free monolayer of h-BN, recoil ejection of B from the surface, kick 25° from the outward normal at a random open azimuth to the B atom, which has 3 B-N bonds to the surface and is outermost, 4.06 nm² cell at 0 K, one trajectory after a recoil of 21.0 eV
functional: r2SCAN molecular dynamics
rise of the B (at 38.08 fs): 3.52 Å
rise of the B (at 50.62 fs): 4.05 Å